Simulation summary

[PBEsol+SOC] La2AgGa3 in P3m1: density of electronic states g(E) within roughly 0.2 eV on either side of the Fermi level = 0.306 states/eV per atom
[WC] TaNi2Si2 in I4/mmm, at 10 GPa: density of electronic states g(E) within roughly 0.2 eV on either side of the Fermi level = 0.501 states/eV per atom
[DFT (PBEsol)] Sc3ZrSn2 in P-4m2: density of electronic states g(E) within roughly 0.2 eV on either side of the Fermi level = 0.785 states/eV per atom, VRH shear modulus G = 35.86 GPa, isotropic Young's modulus in the Voigt–Reuss–Hill (VRH) scheme = 93.41 GPa, elastic stiffness constant C11 = 107.8 GPa, elastic stiffness constant C12 = 70.86 GPa, elastic stiffness constant C13 = 45.37 GPa
[DFT (r2SCAN)] HgInBiSe in R3m: density of electronic states g(E) within roughly 0.2 eV on either side of the Fermi level = 0.072 states/eV per atom